DFT results

wurtzite AlN with Be on 18.8% of the cation sites and compensating vacancies on 6.25% of the N sites, stress-free, one quasi-random Al39Be9N45 cell
functional: r2SCAN+rVV10
remark: this method missed its lab check
high-frequency relative permittivity ε$_{∞}$ perpendicular to c: 4.17
electronic dielectric constant along [0001]: 4.37

GaN (wurtzite), Y content 8.33% of cation sites, (0001) film at -2% biaxial strain, one quasi-random Ga44Y4N48 cell
functional: DFT (r2SCAN)
remark: the same calculation in r2SCAN+rVV10 missed its lab check
high-frequency relative permittivity ε$_{∞}$ perpendicular to c: 5.45
electronic dielectric constant along [0001]: 5.74

Al$_{0.75}$Sc$_{0.25}$N (wurtzite), Ga content 8.33% of cation sites, (0001) film at -3% biaxial strain, one quasi-random Al32Sc12Ga4N48 cell
functional: DFT (LDA)
remark: the same calculation in r2SCAN+rVV10 missed its lab check
high-frequency relative permittivity ε$_{∞}$ perpendicular to c: 5.22
electronic dielectric constant along [0001]: 5.45

wurtzite AlN with Lu on 4.17% of the cation sites, stress-free, one quasi-random Al46Lu2N48 cell
functional: DFT (r2SCAN)
remark: the same calculation in r2SCAN+rVV10 missed its lab check
high-frequency relative permittivity ε$_{∞}$ perpendicular to c: 4.29
electronic dielectric constant along [0001]: 4.47

wurtzite GaN with Zn on 8.33% of the cation sites and Ti on 8.33% of the cation sites, (0001) film at -2% biaxial strain, one quasi-random Ga40Zn4Ti4N48 cell
functional: DFT (r2SCAN)
remark: the same calculation in r2SCAN+rVV10 missed its lab check
high-frequency relative permittivity ε$_{∞}$ perpendicular to c: 5.63
electronic dielectric constant along [0001]: 6.08

wurtzite Al0.67Sc0.33N with Y on 2.08% of the cation sites, stress-free, one quasi-random Al31Sc16YN48 cell
functional: r2SCAN+rVV10
remark: this method missed its lab check
high-frequency relative permittivity ε$_{∞}$ perpendicular to c: 5.04
electronic dielectric constant along [0001]: 5.26

wurtzite AlN alloyed with Mg and W at 25% and 8.33% of the cation sites, respectively, stress-free, one quasi-random Al32Mg12W4N48 cell
functional: hybrid DFT (HSE06)
remark: the same calculation in r2SCAN+rVV10 missed its lab check
high-frequency relative permittivity ε$_{∞}$ perpendicular to c: 4.62
electronic dielectric constant along [0001]: 4.85

wurtzite AlN alloyed with B and Gd at 4.17% and 4.17% of the cation sites, respectively, stress-free, one quasi-random Al44B2Gd2N48 cell
functional: DFT (LDA)
remark: the same calculation in r2SCAN+rVV10 missed its lab check
high-frequency relative permittivity ε$_{∞}$ perpendicular to c: 4.71
electronic dielectric constant along [0001]: 4.88

wurtzite AlN alloyed with Ca and Ti at 12.5% and 12.5% of the cation sites, respectively, stress-free, one quasi-random Al36Ca6Ti6N48 cell
functional: DFT (r2SCAN)
remark: the same calculation in r2SCAN+rVV10 missed its lab check
high-frequency relative permittivity ε$_{∞}$ perpendicular to c: 4.92
electronic dielectric constant along [0001]: 5.17

wurtzite AlN with Mg on 16.7% of the cation sites and Zr on 16.7% of the cation sites, (0001) film at -1% biaxial strain, one quasi-random Al32Mg8Zr8N48 cell
functional: DFT (LDA)
remark: the same calculation in r2SCAN+rVV10 missed its lab check
high-frequency relative permittivity ε$_{∞}$ perpendicular to c: 5.32
electronic dielectric constant along [0001]: 5.58

GaN (wurtzite), Sc content 50% of cation sites, (0001) film at +2% biaxial strain, one quasi-random Ga24Sc24N48 cell
functional: DFT (r2SCAN)
remark: the same calculation in r2SCAN+rVV10 missed its lab check
high-frequency relative permittivity ε$_{∞}$ perpendicular to c: 5.98
electronic dielectric constant along [0001]: 6.24

wurtzite AlN with Be on 12.5% of the cation sites and Ti on 12.5% of the cation sites, stress-free, one quasi-random Al36Be6Ti6N48 cell
functional: hybrid DFT (HSE06)
remark: the same calculation in r2SCAN+rVV10 missed its lab check
high-frequency relative permittivity ε$_{∞}$ perpendicular to c: 4.67
electronic dielectric constant along [0001]: 4.95

Al$_{0.83}$Sc$_{0.17}$N (wurtzite), In content 8.33% of cation sites, stress-free, one quasi-random Al36Sc8In4N48 cell
functional: DFT (r2SCAN)
remark: the same calculation in r2SCAN+rVV10 missed its lab check
high-frequency relative permittivity ε$_{∞}$ perpendicular to c: 4.76
electronic dielectric constant along [0001]: 4.99

wurtzite Al$_{0.67}$Sc$_{0.33}$N alloyed with Ca and Ti at 2.08% and 2.08% of the cation sites, respectively, stress-free, one quasi-random Al30Sc16TiCaN48 cell
functional: DFT (r2SCAN)
remark: the same calculation in r2SCAN+rVV10 missed its lab check
high-frequency relative permittivity ε$_{∞}$ perpendicular to c: 5.06
electronic dielectric constant along [0001]: 5.31

wurtzite Al$_{0.75}$Sc$_{0.25}$N doped with Mg on 6.25% of cation sites and charge-compensated by vacancies on 2.08% of the N sites, stress-free, one quasi-random Al33Sc12Mg3N47 cell
functional: r2SCAN+rVV10
remark: this method missed its lab check
high-frequency relative permittivity ε$_{∞}$ perpendicular to c: 4.87
electronic dielectric constant along [0001]: 5.15

wurtzite AlN alloyed with Ca and Ti at 8.33% and 8.33% of the cation sites, respectively, (0001) film at +3% biaxial strain, one quasi-random Al40Ca4Ti4N48 cell
functional: DFT (PBEsol)
remark: the same calculation in r2SCAN+rVV10 missed its lab check
high-frequency relative permittivity ε$_{∞}$ perpendicular to c: 5.24
electronic dielectric constant along [0001]: 5.59

AlN (wurtzite), B content 25% of cation sites, stress-free, one quasi-random Al36B12N48 cell
functional: r2SCAN+rVV10
remark: this method missed its lab check
high-frequency relative permittivity ε$_{∞}$ perpendicular to c: 4.38
electronic dielectric constant along [0001]: 4.58

wurtzite AlN alloyed with Ca and Hf at 16.7% and 16.7% of the cation sites, respectively, stress-free, one quasi-random Al32Ca8Hf8N48 cell
functional: r2SCAN+rVV10
remark: this method missed its lab check
high-frequency relative permittivity ε$_{∞}$ perpendicular to c: 4.95
electronic dielectric constant along [0001]: 5.12

wurtzite AlN alloyed with Ca and Zr at 8.33% and 8.33% of the cation sites, respectively, (0001) film at +3% biaxial strain, one quasi-random Al40Ca4Zr4N48 cell
functional: DFT (r2SCAN)
remark: the same calculation in r2SCAN+rVV10 missed its lab check
high-frequency relative permittivity ε$_{∞}$ perpendicular to c: 4.73
electronic dielectric constant along [0001]: 4.93

wurtzite GaN alloyed with Ca and Ta at 33.3% and 16.7% of the cation sites, respectively, stress-free, one quasi-random Ga24Ca16Ta8N48 cell
functional: DFT (LDA)
remark: the same calculation in r2SCAN+rVV10 missed its lab check
high-frequency relative permittivity ε$_{∞}$ perpendicular to c: 6.45
electronic dielectric constant along [0001]: 6.64

AlN (wurtzite), Lu content 41.7% of cation sites, stress-free, one quasi-random Al28Lu20N48 cell
functional: DFT (PBEsol)
remark: the same calculation in r2SCAN+rVV10 missed its lab check
high-frequency relative permittivity ε$_{∞}$ perpendicular to c: 5.66
electronic dielectric constant along [0001]: 5.91

germanium-doped wurtzite Al$_{0.67}$Sc$_{0.33}$N (12.5% of the cation sites) with 4.17% compensating cation vacancies, stress-free, one quasi-random Al24Sc16Ge6N48 cell
functional: DFT (LDA)
remark: the same calculation in r2SCAN+rVV10 missed its lab check
high-frequency relative permittivity ε$_{∞}$ perpendicular to c: 5.55
electronic dielectric constant along [0001]: 5.81

wurtzite AlN alloyed with Mg and Ti at 12.5% and 12.5% of the cation sites, respectively, stress-free, one quasi-random Al36Mg6Ti6N48 cell
functional: DFT (LDA)
remark: the same calculation in r2SCAN+rVV10 missed its lab check
high-frequency relative permittivity ε$_{∞}$ perpendicular to c: 5.12
electronic dielectric constant along [0001]: 5.55

wurtzite GaN with Mg on 25% of the cation sites and Hf on 25% of the cation sites, stress-free, one quasi-random Ga24Mg12Hf12N48 cell
functional: DFT (r2SCAN)
remark: the same calculation in r2SCAN+rVV10 missed its lab check
high-frequency relative permittivity ε$_{∞}$ perpendicular to c: 5.54
electronic dielectric constant along [0001]: 5.76

wurtzite AlN doped with 25% In on the cation sites, with the dopants aligned in continuous columns along the c axis, stress-free, Al36In12N48 cell
functional: DFT (LDA)
remark: the same calculation in r2SCAN+rVV10 missed its lab check
high-frequency relative permittivity ε$_{∞}$ perpendicular to c: 5.11
electronic dielectric constant along [0001]: 5.33

wurtzite AlN co-doped with Be on 8.33% of cation sites and O on 8.33% of anion sites, stress-free, one quasi-random Al44Be4N44O4 cell
functional: DFT (PBEsol)
remark: the same calculation in r2SCAN+rVV10 missed its lab check
high-frequency relative permittivity ε$_{∞}$ perpendicular to c: 4.42
electronic dielectric constant along [0001]: 4.63

wurtzite GaN alloyed with Zn and Hf at 12.5% and 12.5% of the cation sites, respectively, stress-free, one quasi-random Ga36Zn6Hf6N48 cell
functional: hybrid DFT (HSE06)
remark: the same calculation in r2SCAN+rVV10 missed its lab check
high-frequency relative permittivity ε$_{∞}$ perpendicular to c: 5.39
electronic dielectric constant along [0001]: 5.60

wurtzite AlN alloyed with Li and P at 12.5% and 12.5% of the cation sites, respectively, stress-free, one quasi-random Al36Li6P6N48 cell
functional: DFT (r2SCAN)
remark: the same calculation in r2SCAN+rVV10 missed its lab check
high-frequency relative permittivity ε$_{∞}$ perpendicular to c: 4.38
electronic dielectric constant along [0001]: 4.58

wurtzite AlN with Mg on 16.7% of the cation sites and Ta on 8.33% of the cation sites, (0001) film at -2% biaxial strain, one quasi-random Al36Mg8Ta4N48 cell
functional: DFT (LDA)
remark: the same calculation in r2SCAN+rVV10 missed its lab check
high-frequency relative permittivity ε$_{∞}$ perpendicular to c: 4.89
electronic dielectric constant along [0001]: 5.19

AlN (wurtzite), In content 8.33% of cation sites, (0001) film at +1% biaxial strain, one quasi-random Al44In4N48 cell
functional: DFT (LDA)
remark: the same calculation in r2SCAN+rVV10 missed its lab check
high-frequency relative permittivity ε$_{∞}$ perpendicular to c: 4.69
electronic dielectric constant along [0001]: 4.89

wurtzite AlN co-doped with Mg on 4.17% of cation sites and O on 4.17% of anion sites, stress-free, one quasi-random Al46Mg2N46O2 cell
functional: r2SCAN+rVV10
remark: this method missed its lab check
high-frequency relative permittivity ε$_{∞}$ perpendicular to c: 4.14
electronic dielectric constant along [0001]: 4.33

wurtzite ZnO alloyed with Na and Y at 4.17% and 4.17% of the cation sites, respectively, stress-free, one quasi-random Zn44Na2Y2O48 cell
functional: DFT (r2SCAN)
remark: the same calculation in r2SCAN+rVV10 missed its lab check
high-frequency relative permittivity ε$_{∞}$ perpendicular to c: 4.18
electronic dielectric constant along [0001]: 4.24